DFT results

Crystal, Symmetry, System, Functional, Remark, Result
HfO2/SiO2 on Si0.75Ge0.25(001) strained to Si, -, Si atom (bonded to 2 O at 1.62 to 1.63 Å and 2 Ge at 2.36 Å; bonded to the added O; 0.4 Å into the Si0.75Ge0.25 from the Si0.75Ge0.25/SiO2 interface at the channel's lower face) at a Si dangling bond (backed by two Ge and one O) with added OH (charge 0; 0.4 Å into the amorphous SiO2 from the Si0.75Ge0.25/SiO2 interface at the channel's lower face) in a stack, PBEsol ΔSCF on HSE06 geometries, atoms' shifts narrowly missed their lab check; one small model of the interface; the alloy is an ordered stand-in; the frozen core made Si's shifts 12% too large in test molecules, Si 2p core-level shift relative to the mean binding energy inside defect-free Si0.75Ge0.25 1.40 eV; Si 2p initial-state shift with respect to the average binding energy in the interior of the Si0.75Ge0.25 without the defect 0.70 eV; final-state contribution to the Si 2p binding-energy shift relative to the mean line inside defect-free Si0.75Ge0.25 0.70 eV
o-phase Hf0.5Zr0.5O2(100) on an amorphous SiO2 layer, -, Si atom (bonded to 4 O at 1.59 to 1.65 Å; 1.7 Å from the defect's centre; 0.3 Å into the amorphous SiO2 from the interface) at an O vacancy (charge +2; 1.9 Å into the amorphous SiO2 from the interface) in a stack, PBEsol ΔSCF on HSE06 geometries, atoms' shifts narrowly missed their lab check; one small model of the interface; the alloy is an ordered stand-in; includes a wider rearrangement of the stack; atoms move off their sites; the defect has rebonded away from its first site; the frozen core made Si's shifts 12% too large in test molecules, "ΔBE(Si 2p) vs. the interior mean of defect-free amorphous SiO2 -0.53 eV; initial-state component of the Si 2p binding-energy shift, referenced to the average peak position inside the pristine a-SiO2 0.05 eV; final-state relaxation component of the silicon 2p photoemission shift from the average line inside the amorphous SiO2 before the defect is introduced -0.58 eV"
monoclinic Ga2O3, -, "beryllium–silicon defect pair (Be_Ga–Si_Ga), charge 0, on the Ga site with 4 O at 1.84 to 1.87 Å, atom: Si with 4 O at 1.64 to 1.67 Å, part of the defect", HSE06 ΔSCF on r2SCAN geometries, such values missed their lab check; the frozen core may make Si's shifts 10 to 20% too large, Si 2p XPS chemical shift vs. Si on the Ga site (q = +1) -0.42 eV
TiN(001)/a-SiO2/TiN(001) (+1.7 O/nm²), -, "Si atom (bonded to 2 O at 1.66 to 1.75 Å, 1 N at 1.90 Å and 1 Ti at 2.57 Å; 3.4 Å from the defect's centre; 2.0 Å into the amorphous SiO2 from the electrode's outer plane) at F on O's site (2.0 Å into the amorphous SiO2 from the electrode's outer plane) in a stack", r2SCAN ΔSCF, atoms' shifts narrowly missed their lab check; one small model of the interface; the shift's zero is unsure by a few tenths of an eV; the frozen core made Si's shifts 12% too large in test molecules, shift in the silicon 2p core-electron binding energy from its mean between 3 and 5.5 Å from the metal in defect-free amorphous SiO2 -2.24 eV
Si(001)–SiO2 interface, -, "Si atom (bonded to 3 Si at 2.34 to 2.39 Å; 0.0 Å from the defect's centre; 0.8 Å into the Si from the interface) at a Si dangling bond (backed by three Si, a centre of the Pb family) (charge -1; 0.8 Å into the Si from the interface) in a stack", r2SCAN ΔSCF on HSE06 geometries, atoms' shifts narrowly missed their lab check; one small model of the interface; the frozen core made Si's shifts 12% too large in test molecules, BE(Si 2p) − mean BE(Si 2p inside defect-free Si) -1.25 eV
SiO2 film on (11-20)-oriented 4H-SiC, -, Si atom (bonded to 2 O at 1.62 to 1.63 Å and 2 C at 1.79 to 1.89 Å; 2.4 Å from the defect's centre; 0.1 Å into the amorphous SiO2 from the interface) at N on C's site with added H (charge 0; 2.1 Å into the 4H-SiC from the interface) in a stack, r2SCAN ΔSCF on HSE06 geometries, atoms' shifts narrowly missed their lab check; one small model of the interface; the frozen core made Si's shifts 12% too large in test molecules; includes this model's interface dipole, EB(Si 2p) − ⟨EB⟩(Si 2p inside defect-free 4H-SiC) 0.70 eV
Si3N4/GaN structure with polar interfaces, -, Si atom (bonded to 2 N at 1.76 to 1.77 Å and 2 Si at 2.41 to 2.48 Å; 1.8 Å from the defect's centre; 4.5 Å into the amorphous Si3N4 from the interface at the Ga face (0001) of GaN) at an N vacancy (charge -1; 5.1 Å into the amorphous Si3N4 from the interface at the Ga face (0001) of GaN) in a stack, r2SCAN ΔSCF on HSE06 geometries, atoms' shifts narrowly missed their lab check; one small model of the interface; includes a wider rearrangement of the stack; atoms move off their sites; a lower structure may be missing; the frozen core made Si's shifts 12% too large in test molecules, change in the same atom's Si 2p binding energy on introducing the defect -1.69 eV
La-incorporated HfO2/SiO2 on Si(001), -, Si atom (bonded to 1 H at 1.49 Å and 3 O at 1.62 to 1.64 Å; bonded to the added H; 1.5 Å into the amorphous HfO2 from the SiO2/HfO2 interface nearest the channel's upper face) at an O vacancy with added H (charge +1; at the SiO2/HfO2 interface nearest the channel's upper face) in a stack, r2SCAN ΔSCF on HSE06 geometries, atoms' shifts narrowly missed their lab check; one small model of the interface; includes a wider rearrangement of the stack; atoms move off their sites; a final state kept from drawing electrons into an empty level; the frozen core made Si's shifts 12% too large in test molecules, change in the same atom's Si 2p binding energy on introducing the defect -0.10 eV
SiO2/GaN structure with polar interfaces, -, Si atom (bonded to 3 O at 1.58 to 1.60 Å and 1 F at 1.68 Å; bonded to the added F; 2.0 Å into the amorphous SiO2 from the interface at the Ga face (0001) of GaN) at an O vacancy with added F (charge +1; 1.0 Å into the amorphous SiO2 from the interface at the Ga face (0001) of GaN) in a stack, PBEsol ΔSCF on HSE06 geometries, atoms' shifts narrowly missed their lab check; one small model of the interface; the frozen core made Si's shifts 12% too large in test molecules, change in the same atom's Si 2p binding energy on introducing the defect 1.29 eV; initial-state contribution to the Si 2p core-level shift relative to the same atom without the defect 1.12 eV; final-state (screening) contribution to the Si 2p binding energy shift relative to the same atom in the defect-free structure 0.17 eV
zircon-type HfSiO4, -, "lanthanum–vacancy defect pair (La_Hf–V_O), charge -1, atom: Si with 3 O at 1.67 to 1.69 Å, 1.4 Å from the defect", PBEsol ΔSCF on r2SCAN geometries, such values missed their lab check; the frozen core may make Si's shifts 10 to 20% too large, Si 2p BE shift vs. pristine crystal -1.45 eV
Hf0.5Zr0.5O2/SiO2/Si(001), -, Si atom (bonded to 3 O at 1.62 to 1.63 Å and 1 Si at 2.35 Å; 2.1 Å from the defect's centre; 0.8 Å into the amorphous SiO2 from the SiO2/Hf0.5Zr0.5O2 interface nearest the channel's lower face) at an O vacancy (charge 0; 0.8 Å into the amorphous SiO2 from the SiO2/Hf0.5Zr0.5O2 interface nearest the channel's lower face) in a stack, PBEsol ΔSCF on HSE06 geometries, atoms' shifts narrowly missed their lab check; one small model of the interface; atoms move off their sites; the frozen core made Si's shifts 12% too large in test molecules, change in the same atom's Si 2p binding energy on introducing the defect -1.28 eV; initial-state contribution to the Si 2p core-level shift relative to the same atom without the defect -0.99 eV; final-state (screening) contribution to the Si 2p binding energy shift relative to the same atom in the defect-free structure -0.29 eV
SiO2 on Si3N4, -, Si atom (bonded to 3 O at 1.59 to 1.83 Å and 1 N at 1.67 Å; 2.5 Å from the defect's centre; 1.2 Å into the amorphous SiO2 from the interface) at an O vacancy (charge +2; 0.2 Å into the amorphous SiO2 from the interface) in a stack, HSE06 ΔSCF, atoms' shifts narrowly missed their lab check; one small model of the interface; the defect has rebonded away from its first site; the frozen core made Si's shifts 12% too large in test molecules, change in the same atom's Si 2p binding energy on introducing the defect 2.00 eV
4H-SiC, P63mc, "magnesium–vacancy defect pair (Mg_Si–V_C), 4H polytype, charge 0, on the C site with 4 Si at 1.88 to 1.90 Å and the Si site with 4 C at 1.88 to 1.89 Å, atom: Si with 3 C at 1.85 to 1.86 Å, 2.0 Å from the defect", PBEsol ΔSCF on r2SCAN geometries, such values missed their lab check; the frozen core may make Si's shifts 10 to 20% too large, Si 2p core-level shift relative to the same site in the perfect crystal 0.24 eV; Si 2p binding energy minus its site-averaged value in the defect-free lattice 0.22 eV
SiO2 on Si0.75Ge0.25(001) strained to Si, -, Si atom (bonded to 3 Si at 2.32 to 2.37 Å and 1 Ge at 2.41 Å; 3.9 Å from the defect's centre; 6.3 Å into the Si0.75Ge0.25 from the interface) at a Ge vacancy (charge -2; 6.3 Å into the Si0.75Ge0.25 from the interface) in a stack, HSE06 ΔSCF, atoms' shifts narrowly missed their lab check; one small model of the interface; the alloy is an ordered stand-in; the frozen core made Si's shifts 12% too large in test molecules, change in the same atom's Si 2p binding energy on introducing the defect -0.84 eV
hexagonal La2O3, P-3m1, "Si on La's site next to Y on La's site, charge +1, atom: Si with 4 O at 1.64 to 1.68 Å, part of the defect", HSE06 ΔSCF on r2SCAN geometries, such values missed their lab check; the frozen core may make Si's shifts 10 to 20% too large, Si 2p XPS chemical shift vs. Si on the La site (q = +1) -0.04 eV
amorphous ZrO2 film on amorphous SiO2, -, Si atom (bonded to 4 O at 1.61 to 1.64 Å; 3.5 Å from the defect's centre; 2.4 Å into the amorphous SiO2 from the interface) at interstitial H (charge +1; 2.0 Å into the amorphous SiO2 from the interface) in a stack, PBEsol ΔSCF on HSE06 geometries, atoms' shifts narrowly missed their lab check; one small model of the interface; the frozen core made Si's shifts 12% too large in test molecules, change in the same atom's Si 2p binding energy on introducing the defect 0.14 eV; initial-state contribution to the Si 2p core-level shift relative to the same atom without the defect 0.12 eV; final-state (screening) contribution to the Si 2p binding energy shift relative to the same atom in the defect-free structure 0.02 eV
amorphous SiO2 film on amorphous InGaZnO4, -, Si atom (bonded to 4 O at 1.57 to 1.77 Å; 2.8 Å from the defect's centre; 4.6 Å into the amorphous SiO2 from the interface) at an O vacancy (charge +2; 3.2 Å into the amorphous SiO2 from the interface) in a stack, HSE06 ΔSCF, atoms' shifts narrowly missed their lab check; one small model of the interface; includes a wider rearrangement of the stack; atoms move off their sites; the frozen core made Si's shifts 12% too large in test molecules; not converged with the cell's size, ΔBE(Si 2p) vs. the interior mean of defect-free amorphous SiO2 1.99 eV
Si4O5N2 on Si(001), -, Si atom (bonded to 3 O at 1.59 to 1.63 Å and 1 N at 1.72 Å; 3.0 Å from the defect's centre; 0.9 Å into the amorphous Si4O5N2 from the interface) at an N vacancy (charge 0; spin moment 1 μB; 3.0 Å into the amorphous Si4O5N2 from the interface) in a stack, r2SCAN ΔSCF on HSE06 geometries, atoms' shifts narrowly missed their lab check; one small model of the interface; the mean of any spin-split line; atoms move off their sites; the frozen core made Si's shifts 12% too large in test molecules; includes this model's interface dipole, BE(Si 2p) − mean BE(Si 2p inside defect-free Si) 3.24 eV
Si3N4/Al0.25Ga0.75N structure with polar interfaces, -, Si atom (bonded to 3 N at 1.73 to 1.78 Å and 1 Si at 2.44 Å; 1.4 Å from the defect's centre; 4.8 Å into the amorphous Si3N4 from the interface at the N face (000-1) of Al0.25Ga0.75N) at an N vacancy (charge +1; 5.3 Å into the amorphous Si3N4 from the interface at the N face (000-1) of Al0.25Ga0.75N) in a stack, HSE06 ΔSCF, atoms' shifts narrowly missed their lab check; one small model of the interface; includes a wider rearrangement of the stack; the frozen core made Si's shifts 12% too large in test molecules, change in the same atom's Si 2p binding energy on introducing the defect -0.34 eV
beta-Si3N4, -, "hafnium–vacancy defect pair (Hf_Si–V_N), charge -1, on the N site with 3 Si at 1.73 Å, atom: Si with 3 N at 1.78 to 1.81 Å, 1.7 Å from the defect", HSE06 ΔSCF on r2SCAN geometries, such values missed their lab check; the frozen core may make Si's shifts 10 to 20% too large, Si 2p BE shift vs. pristine crystal -1.99 eV
Al2O3 on Si(001), -, Si atom (bonded to 1 O at 1.81 Å and 2 Si at 2.33 Å; 0.0 Å from the defect's centre; 0.6 Å into the Si from the interface) at a Si dangling bond (backed by two Si and one O) (charge -1; 0.6 Å into the Si from the interface) in a stack, r2SCAN ΔSCF on HSE06 geometries, atoms' shifts narrowly missed their lab check; one small model of the interface; the frozen core made Si's shifts 12% too large in test molecules, change in the same atom's Si 2p binding energy on introducing the defect -0.99 eV
Si(001)–Si3N4 interface, -, Si atom (bonded to 4 Si at 2.36 to 2.51 Å; 4.2 Å from the defect's centre; 8.1 Å into the Si from the other interface) at interstitial H (charge -1; 8.1 Å into the Si from the interface) in a stack, PBEsol ΔSCF on HSE06 geometries, atoms' shifts narrowly missed their lab check; one small model of the interface; the frozen core made Si's shifts 12% too large in test molecules, "BE(Si 2p) − mean BE(Si 2p inside defect-free Si) -0.62 eV; Si 2p binding energy shift due to initial-state effects, relative to the line averaged over the silicon interior before the defect is introduced -0.52 eV; final-state component of the Si 2p CLS (vs. defect-free Si interior average) -0.10 eV"
pseudomorphic Si0.5Ge0.5 on Si(001), -, Si atom (bonded to 1 H at 1.71 Å and 4 Si at 2.33 to 2.53 Å; bonded to the added H; 6.3 Å into the Si from the interface) at interstitial H (charge -1; 7.3 Å into the Si from the interface) in a stack, r2SCAN ΔSCF on HSE06 geometries, atoms' shifts narrowly missed their lab check; one small model of the interface; the frozen core made Si's shifts 12% too large in test molecules; includes this model's interface dipole, Si 2p core-level shift relative to the mean binding energy inside defect-free Si0.5Ge0.5 -0.42 eV
cubic BAs, F-43m, "Si on As's site next to Si on B's site, charge 0, atom: Si with 3 B at 2.01 Å and 1 Si at 2.24 Å, part of the defect", r2SCAN ΔSCF, such values missed their lab check; one k-point can split like atoms by about 0.3 eV; the frozen core may make Si's shifts 10 to 20% too large, Si 2p XPS chemical shift vs. Si on the B site (q = +1) -2.01 eV; initial-state Si 2p binding-energy shift with respect to the Si_B defect with charge +1 -2.30 eV; final-state relaxation contribution to the Si 2p BE shift (reference: Si on the B sublattice at charge +1) 0.29 eV
amorphous Al2O3 film on amorphous SiO2, -, Si atom (bonded to 4 O at 1.59 to 1.83 Å; 2.3 Å from the defect's centre; 2.2 Å into the amorphous SiO2 from the interface) at an O vacancy (charge +2; 3.1 Å into the amorphous SiO2 from the interface) in a stack, r2SCAN ΔSCF on HSE06 geometries, atoms' shifts narrowly missed their lab check; one small model of the interface; atoms move off their sites; the frozen core made Si's shifts 12% too large in test molecules; not converged with the cell's size, change in the same atom's Si 2p binding energy on introducing the defect 1.79 eV
alpha-GaN, -, "magnesium–silicon defect pair (Mg_Ga–Si_Ga), charge 0, atom: Si with 4 N at 1.74 to 1.79 Å, part of the defect", PBEsol ΔSCF on r2SCAN geometries, such values missed their lab check; the frozen core may make Si's shifts 10 to 20% too large, Si 2p XPS chemical shift vs. Si on the Ga site (q = +1) -0.49 eV
SiO2 on the (001) surface of Si0.5Ge0.5 constrained in plane to the silicon lattice, -, Si atom (bonded to 2 O at 1.65 to 1.66 Å and 2 Si at 2.30 to 2.32 Å; 2.5 Å from the defect's centre; 0.8 Å into the Si0.5Ge0.5 from the interface) at interstitial H (charge -1; 3.3 Å into the Si0.5Ge0.5 from the interface) in a stack, r2SCAN ΔSCF on HSE06 geometries, atoms' shifts narrowly missed their lab check; one small model of the interface; the alloy is an ordered stand-in; the frozen core made Si's shifts 12% too large in test molecules, change in the same atom's Si 2p binding energy on introducing the defect -0.69 eV
pseudomorphic Si0.75Ge0.25 layer on the Si(001) substrate, -, Si atom (bonded to 3 Si at 2.35 Å and 1 Ge at 2.39 Å; 2.4 Å from the defect's centre; 7.6 Å into the Si0.75Ge0.25 from the other interface) at interstitial H (charge -1; 7.8 Å into the Si0.75Ge0.25 from the interface) in a stack, HSE06 ΔSCF, atoms' shifts narrowly missed their lab check; one small model of the interface; the frozen core made Si's shifts 12% too large in test molecules, change in the same atom's Si 2p binding energy on introducing the defect -0.33 eV
Si(001)–HfO2 interface, -, Si atom (bonded to 1 P at 2.33 Å and 3 Si at 2.37 to 2.42 Å; bonded to the added P; 1.6 Å into the Si from the interface) at a Si dangling bond (backed by two Si and one O) with P in place of the Si (charge 0; 0.4 Å into the Si from the interface) in a stack, PBEsol ΔSCF on HSE06 geometries, atoms' shifts narrowly missed their lab check; one small model of the interface; the frozen core made Si's shifts 12% too large in test molecules, change in the same atom's Si 2p binding energy on introducing the defect 0.24 eV; initial-state contribution to the Si 2p core-level shift relative to the same atom without the defect 0.29 eV; final-state (screening) contribution to the Si 2p binding energy shift relative to the same atom in the defect-free structure -0.05 eV
Al2O3 film on (0001)-oriented 4H-SiC, -, Si atom (bonded to 1 H at 1.76 Å and 3 C at 1.83 to 1.87 Å; bonded to the added H; 6.1 Å into the 4H-SiC from the interface at the Si face (0001) of 4H-SiC) at interstitial H (charge +1; 4.6 Å into the 4H-SiC from the interface at the Si face (0001) of 4H-SiC) in a stack, r2SCAN ΔSCF on HSE06 geometries, atoms' shifts narrowly missed their lab check; one small model of the interface; the frozen core made Si's shifts 12% too large in test molecules, change in the same atom's Si 2p binding energy on introducing the defect 1.11 eV